First-principles data

C40H34N4 [P-1, #2] / r2SCAN+rVV10 / mh* (2° from b): 0.90 m0 / mh* along a: 3.8 m0
La4GeSb2Te [P2/m] / r2SCAN+rVV10 / elastic stiffness constant C11: 102 GPa / elastic stiffness constant C12: 30.9 GPa / elastic stiffness constant C13: 43.1 GPa / elastic stiffness constant C22: 97.4 GPa / elastic stiffness constant C23: 44.4 GPa / elastic stiffness constant C33: 85.9 GPa